Calculated properties

We ran SG4 on WNbAl₁₀ in P312 and found that its V/N is 15.6 Å³/atom.
We ran GGA-PBEsol on MoIrGeSi in P4mm (remark: without LO-TO splitting) and found that its top zone-centre optical mode is 323 1/cm.
When SrCaBi₂O₆ in R3 (-2.25% biaxial strain in the (10-10) plane) is calculated with PET-MAD-S 1.6 (machine-learned potential), the strain-induced change in total energy is 7.217 meV per atom and the average in-plane normal stress (+ tensile, − compressive) is -3.420 GPa.
We ran HSE on Co2GaGe in Fm-3m and found that its heat of formation is -0.08 eV/atom.
We ran LDA on rock-salt InN in Fm-3m (+4.5% shear strain between [110] and [001]) and found that its mean density of states in a window of roughly ±0.2 eV centred on EF is 0.022 states/eV per atom.
We ran optB86b-vdW on LiIn3Sb2Te2 in P-4m2 and found that its V/N is 34.3 Å³/atom.
When NiAl₄Pb in P4/mmm is calculated with PET-OMat-S (machine-learned potential), the arithmetic mean of the Voigt and Reuss shear moduli is 12.84 GPa, the isotropic Young's modulus in the Voigt–Reuss–Hill (VRH) scheme is 36.02 GPa, the elastic stiffness coefficient c11 is 131.8 GPa, the elastic stiffness coefficient c12 is 35.75 GPa, the elastic stiffness coefficient c13 is 36.51 GPa and the elastic stiffness coefficient c33 is 85.37 GPa.
When Ta₃TiC₂ in Pm is calculated with SCAN (remark: doubtful: it includes the strain energy of another functional's geometry), the heat of formation is -0.66 eV/atom.
We ran GGA-PBEsol on Pb2Sn2Se2TeS in Cm (+0.8% uniaxial strain along [010]) and found that its strain-induced change in total energy is 0.319 meV per atom and its axial stress under uniaxial loading (tensile positive) is 0.455 GPa.
We ran PET-OMat-S (machine-learned potential) on BaAg₂GeSSe₃ in P1 (+1% uniaxial strain along [100]) and found that its strain-induced change in total energy is 0.335 meV per atom and its axial stress under uniaxial loading (tensile positive) is 0.381 GPa.
When Zn₂HfO₄ in Cmmm is calculated with OFR2, the average electron effective mass is 0.31 m_0.
When Al2NP in Pmc21 (-2% biaxial strain in the (010) plane) is calculated with GGA-PBEsol, the strain-induced change in total energy is 8.600 meV per atom and the average in-plane normal stress (+ tensile, − compressive) is -4.657 GPa.
When TiSnO₄ in I4₁md is calculated with LDA, the calculated energy gap is 1.60 eV.
When Sr₂MnSnO₆ in I4/m is calculated with HSE (remark: doubtful), the hole effective mass (harmonic mean over directions) is 1.480 m_0.
When IrAu₂ in I4/mmm is calculated with GGA-PBEsol, the mean density of states in a window of roughly ±0.2 eV centred on EF is 1.083 states/eV per atom, the mean magnitude of the group velocity on the Fermi surface is 3.349 10⁵ m/s, the spin polarization around the Fermi energy is -3.90 %, the largest single-site spin moment (m_max) is 0.203 μ_B, the direction-averaged Drude plasma frequency is 5.575 eV and the Drude ħω_p (ab-plane component) is 6.224 eV.
When MgCdO₂ in R3m (at 2 GPa) is calculated with r²SCAN (remark: doubtful), the mean clamped-ion dielectric constant is 3.979 and the mean long-wavelength refractive index is 1.995.